Computed values

Calculations on the cyclo[CH₂CH₂CH₂CHCHCH] surface species on cobalt (0001) with rev-vdW-DF2 yield a smallest bond length between C of the adsorbate and Co of the surface of 2.02 angstrom and a maximum C-C bond length within the adsorbate of 1.52 angstrom.